At the r²SCAN+D3(BJ) level, Ta2GaSe2 in R-3m (+0.75% biaxial strain in the (0001) plane) shows a length of lattice vector a of 3.286 Å, a lattice parameter c of 31.45 Å, a crystallographic density D_x of 9.984 g/cm^3, a mean distance to the closest neighbouring atom of 2.588 Å, a minimum first-shell distance around Se of 2.543 Å and a longest center-to-vertex distance in the Se coordination polyhedron of 2.543 Å.